rVV10 run on ZrPt3S4Se4 [P2/m] finished: mean distance between the zirconium site and the 6 closest atoms = 2.706 angstrom
r2SCAN run on Zr3SiO8 [P2/m] finished: mean distance between the zirconium site and the 6 closest atoms = 2.093 angstrom
r2SCAN run on Ti2ZrMoC4 [P2/m] finished: mean distance between the zirconium site and the 6 closest atoms = 2.268 angstrom
r2SCAN run on Sr2HfZrO6 [C2/m] finished: mean distance between the zirconium site and the 6 closest atoms = 2.097 angstrom
r2SCAN run on HfZrN2 [P-3m1], keeping the HfMoN2 lattice finished: mean distance between the zirconium site and the 6 closest atoms = 2.286 angstrom
r2SCAN run on Hf2ZrGeO8 [Cm] finished: mean distance between the zirconium site and the 6 closest atoms = 2.119 angstrom
PBEsol run on ZrTa2W2Cr [C2/m] finished: mean distance between the zirconium site and the 6 closest atoms = 2.651 angstrom
PBEsol run on Zr3Nb3CN5 [Cm] finished: mean distance between the zirconium site and the 6 closest atoms = 2.264 angstrom
PBE run on HfZrO4 [Pc] finished: mean distance between the zirconium site and the 6 closest atoms = 2.153 angstrom
PBE run on ZrGeSi2O8 [Pm] finished: mean distance between the zirconium site and the 6 closest atoms = 2.072 angstrom
PBE+D3(BJ) run on Zr4S7Se [Pm] finished: mean distance between the zirconium site and the 6 closest atoms = 2.573 angstrom
PBE+D3(BJ) run on Zr4S5Se3 [Pm] finished: mean distance between the zirconium site and the 6 closest atoms = 2.627 angstrom
PBE+D3(BJ) run on ZrSSe [C2/m] finished: mean distance between the zirconium site and the 6 closest atoms = 2.621 angstrom